Computed values

Hf4PdCu (Cmmm), Fe substituting for Cu, 1 in 6 | DFT (r2SCAN) | electronic density of states near the Fermi level (within about 0.4 eV) 0.645 states/eV per atom
RuIrO4 (I41md), neutral Ru vacancy, 24-atom cell, from the pure elements | hybrid DFT (HSE06) (remark: doubtful: it includes the strain energy of another functional's geometry) | defect formation energy 5.31 eV
TlAsP2Se6 (P21) | DFT-PBEsol | ΔEf -0.13 eV/atom
Al2BP2As (I-4m2) | DFT (r2SCAN) | a 3.654 Å | unit cell dimension c 16.24 Å | volumetric mass density 3.087 g/cm³ | mean nearest-neighbour distance 2.236 Å | smallest interatomic separation 2.121 Å
Ti4FeRh(110) slab (P4/mmm), slab thickness = 8.5 Å | r2SCAN+rVV10 | surface energy 2.45 J/m2
Ti6SnGePt (P-6) | hybrid DFT (HSE06) | atomic volume 17.1 Å³ per atom
InGaAl3Sb5 (Cm) | HSE03 | computed smallest direct gap 1.262 eV
CrIrAl2 (Fm-3m), point defect Cr_Ir⁰, 32 atoms per supercell | HISS | electronic density of states near the Fermi level (within about 0.4 eV) 0.157 states/eV per atom | spin polarization P close to the Fermi level 7.24 % | total magnetization of the cell 26.48 Bohr magnetons | highest spin moment of any atom 3.534 Bohr magnetons
LaPd2ZnHg (F222) | BEEF-vdW | atomic volume 22.1 Å³ per atom
Hf3S3Se2Te, isolated sheet | DFT (r2SCAN) | EA 4.83 eV
FrZnI3 (Cmc2_1) | DFT-PBEsol | ΔEf -1.14 eV/atom
Ca4SnP (P4/mmm) | PET-OMat-S (machine-learned potential) | bulk modulus B0 36 GPa